Calculations on a sheet of PdSeO3 (+3% biaxial strain in its plane) with CHGNet 0.3.0 (machine-learned potential) yield an E_strained − E_unstrained of 1.590 meV/atom and an avg. in-plane σ2D (tension > 0) of 0.298 N/m.
With PET-MAD-S 1.6 (machine-learned potential), we obtain for ordered Mg0.5Zn0.5O (space group Pmn2_1) (-2.4% uniaxial strain along [001]) an E_strained − E_unstrained of 2.177 meV/atom and a σ (uniaxial, tension positive) of -2.292 GPa.
Calculations on GeSiN2O (space group Cm) (+2.4% uniaxial strain along [001]) with PET-OMAD-S (machine-learned potential) yield an E_strained − E_unstrained of 5.881 meV/atom and a σ (uniaxial, tension positive) of 6.207 GPa.
Calculations on calcite-type gallium borate (-3% biaxial strain in the (0001) plane) with PET-OMat-S (machine-learned potential) yield an E_strained − E_unstrained of 23.22 meV/atom and a direction-averaged in-plane stress σip (positive for tension) of -14.77 GPa.
Calculations on TiCo2Al (space group P4/mmm) (+2% biaxial strain in the (001) plane, other dimensions held) with SevenNet-l3i5 (machine-learned potential) yield an E_strained − E_unstrained of 10.71 meV/atom and a direction-averaged in-plane stress σip (positive for tension) of 6.617 GPa.
With r2SCAN+D3(BJ), we obtain for WMo3S6Se2 (space group Pmm2) (+3.6% shear strain between [100] and [001]) an E_strained − E_unstrained of 6.362 meV/atom and a shear stress τ of 3.050 GPa.
With MEAM (force field), we obtain for MnFeCo3Ni3 (space group P4mm) (+0.75% biaxial strain in the (001) plane) an E_strained − E_unstrained of 0.977 meV/atom and a direction-averaged in-plane stress σip (positive for tension) of 1.830 GPa.
With PET-OMat-S (machine-learned potential), we obtain for Ti2Co2GeSi (space group P-6) (+3% uniaxial strain along [0001], other dimensions held) an E_strained − E_unstrained of 8.945 meV/atom and a σ (uniaxial, tension positive) of 7.004 GPa.
With LDA, we obtain for WSTe (space group P-3m1) (-2.25% biaxial strain in the (0001) plane) an E_strained − E_unstrained of 16.25 meV/atom and a direction-averaged in-plane stress σip (positive for tension) of -5.793 GPa.
Calculations on Ti2CdPb (space group Pmmm) (+1.5% biaxial strain in the (001) plane) with PET-OMAD-S (machine-learned potential) yield an E_strained − E_unstrained of 3.782 meV/atom and a direction-averaged in-plane stress σip (positive for tension) of 2.115 GPa.
Calculations on BaPbZr2O6 (space group Pmm2) (+1.6% uniaxial strain along [001], other dimensions held) with MACE-MPA-0 (machine-learned potential) yield an E_strained − E_unstrained of 2.209 meV/atom and a σ (uniaxial, tension positive) of 2.691 GPa.
With PBEsol, we obtain for a two-dimensional structure of zirconium nitride chloride (ZrNCl) (+1.2% biaxial strain in its plane) an E_strained − E_unstrained of 3.516 meV/atom and an avg. in-plane σ2D (tension > 0) of 2.047 N/m.